Simulation summary

With r²SCAN, we obtain for Al2Cu5Si (I4/mmm) an optical dielectric constant (real part, 633 nm) of -20 and an imaginary part of the dielectric function at 633 nm of 19. Calculations on ZnAu2Cu (P4/mmm) with r²SCAN yield an optical dielectric constant (real part, 633 nm) of -15 and an imaginary part of the dielectric function at 633 nm of 2.9.